Simulation summary

[ωB97M-V/SMD//B3LYP-D4] aqueous cleavage of the Si-Ge bond of Si(OH)-Ge at a corner of a ten-atom cage cut from silicon and capped with H, as on a (111) face, with Si elsewhere (a cluster model of SiGe) by F⁻, 3 extra explicit H2O, [etchant] = 1 M, associative pathway (remark: this method missed its lab check): ΔEel(separated reactants → reactant complex) = -50.8 kJ mol⁻¹, electronic energy ΔE of the first TS (formation of the silicon-fluorine bond) with the isolated reactants as zero = -34.3 kJ mol⁻¹, electronic energy ΔE of the first intermediate (an adduct) with the separated reactants as zero = -51.1 kJ mol⁻¹, relative electronic energy of the second intermediate (bond cleaved, new group at the center, separated reactants set to zero) = -54.0 kJ mol⁻¹, relative electronic energy of TS3 (H transfer, separated reactants set to zero) = 2.7 kJ mol⁻¹, electronic energy change from the isolated reactants to the product complex = -87.0 kJ mol⁻¹
[ωB97M-V/SMD//B3LYP-D4] aqueous cleavage of the Si-O bond of SiF-O at a corner of the prism Si6O9, on the edge between its two triangles, whose other corners bear H (a cluster model of SiO2) by HF with H3O⁺, associative reaction path, 1 M etchant as a preformed complex, 3 added explicit waters (remark: this method missed its lab check): ΔEel(separated reactants → reactant complex) = -22.6 kJ mol⁻¹, ΔE_elec of TS1 (Si–F formation, H transfer) vs. separated reactants = -11.3 kJ mol⁻¹, electronic energy of INT (adduct) relative to infinitely separated reactants = -21.6 kJ mol⁻¹, electronic energy of TS2 (Si-O bond cleavage and H transfer) relative to the separated reactants = -6.6 kJ mol⁻¹, electronic energy change from the isolated reactants to the product complex = -41.2 kJ mol⁻¹
[ωB97M-V/SMD//B3LYP-D4] aqueous-phase hydrolysis of the Ti-O linkage by H₃O⁺ in the Ti(OH)₃-OTi(OH)₃ cluster representing TiO₂, 2 additional explicit water molecules, 1 M etchant, hydrolysis (remark: this method missed its lab check; includes the metal's uptake of water; the metal may hold too few waters; forms with a further bridge, which can be much lower, were left out): ΔEel(separated reactants → reactant complex) = -96.1 kJ mol⁻¹, electronic energy change from isolated reactants to the transition state for titanium–oxygen bond cleavage = -59.5 kJ mol⁻¹, electronic energy change from the isolated reactants to the product complex = -63.1 kJ mol⁻¹
[ωB97M-V/SMD//B3LYP-D4] NH₃-assisted aqueous-phase reaction GeH(GeH₃)₂-GeH₃ + H2O (Ge–Ge cleavage, Ge cluster model), with 3 extra water molecules treated explicitly, 1 mol L⁻¹ etchant, direct pathway involving no adduct (remark: this method missed its lab check): ΔEel(separated reactants → reactant complex) = -33.3 kJ mol⁻¹, electronic energy change from the separated reactants to the intermediate in which the bond is broken and the central atom bears a new group = 65.9 kJ mol⁻¹, ΔE_elec of the H-transfer transition state TS2 vs. separated reactants = 104.3 kJ mol⁻¹, electronic energy change from the isolated reactants to the product complex = 1.3 kJ mol⁻¹
[ωB97M-V/SMD//B3LYP-D4] HF₂⁻-mediated aqueous cleavage of the Ge-Ge bond of GeH-Ge at a cage corner, in a ten-atom germanium cluster model capped with H mimicking a (111) face, with 3 extra water molecules treated explicitly, 1 mol L⁻¹ etchant, direct pathway involving no adduct (remark: this method missed its lab check): ΔEel(separated reactants → reactant complex) = -30.8 kJ mol⁻¹, electronic energy change from the separated reactants to the intermediate in which the bond is broken and the central atom bears a new group = 86.0 kJ mol⁻¹, ΔE_elec of the H-transfer transition state TS2 vs. separated reactants = 103.3 kJ mol⁻¹, electronic energy change from the isolated reactants to the product complex = -5.2 kJ mol⁻¹
[ωB97M-V/SMD//B3LYP-D4] Ge–O bond breaking by H₃PO₄(aq) in the oxide of SiGe modeled as a Ge(OH)₃-OSiH₃ cluster, microsolvated with 1 extra H2O, 1 mol·L⁻¹ etchant, associative (via adduct) (remark: this method missed its lab check): ΔEel(separated reactants → reactant complex) = -52.7 kJ mol⁻¹, electronic energy ΔE of the first TS (formation of the germanium-oxygen bond) with the isolated reactants as zero = -44.5 kJ mol⁻¹, electronic energy ΔE of the first intermediate (an adduct) with the separated reactants as zero = -53.6 kJ mol⁻¹, ΔE_elec of the H-transfer transition state TS2 vs. separated reactants = -26.2 kJ mol⁻¹, E_elec rel. to isolated reactants (2nd intermediate, adduct) = -40.3 kJ mol⁻¹, electronic energy of TS3 (Ge-O bond cleavage) relative to the separated reactants = -29.5 kJ mol⁻¹
[ωB97M-V/SMD//B3LYP-D4] oxidation by CH3C(O)OOH(aq) of the Si-C bond of the Si(OSiH₃)(OH)₂-CH₃ cluster, a model of low-k organosilicate, explicit solvation by 3 extra waters, 1 molar etchant, oxidation in more than one elementary step (remark: this method missed its lab check): ΔEel(separated reactants → reactant complex) = -45.9 kJ mol⁻¹, electronic energy of TS1 (Si–O bond formation and 4 H transfers) relative to the separated reactants = 38.0 kJ mol⁻¹, electronic energy of INT (adduct) relative to infinitely separated reactants = -1.9 kJ mol⁻¹, electronic energy change from the isolated reactants to the product complex = -386.2 kJ mol⁻¹
[ωB97M-V/SMD//B3LYP-D4] Ti-O bond breaking by HF₂⁻(aq) in TiO₂ modeled as a Ti(OH)₃-OTi(OH)₃ cluster, 2 additional explicit waters, etchant concentration 1 mol/L, via initial coordination of the entering group to the metal (remark: this method missed its lab check; includes the metal's uptake of water; the metal may hold too few waters; forms with a further bridge, which can be much lower, were left out): ΔEel(separated reactants → reactant complex) = -86.6 kJ mol⁻¹, ΔE_elec of TS1 (Ti–F formation, H transfer) vs. separated reactants = -65.6 kJ mol⁻¹, ΔE_elec(separated reactants → IM1, bond unbroken, new metal-bound group other than H2O) = -105.7 kJ mol⁻¹, relative electronic energy of TS2 (Ti–F bond forming, separated reactants = 0) = -98.6 kJ mol⁻¹, second-intermediate electronic energy (bond not yet cleaved, incoming non-water group coordinated to the metal, zero at infinitely separated reactants) = -140.5 kJ mol⁻¹, electronic energy of TS3 (Ti-O bond cleavage) relative to the separated reactants = -94.1 kJ mol⁻¹